First-principles data

TiMoReS6 [Cm], sheet, 2 layers; r2SCAN+D3(BJ); density of electronic states g(E) within roughly 0.2 eV on either side of the Fermi level 0.179 states/eV per atom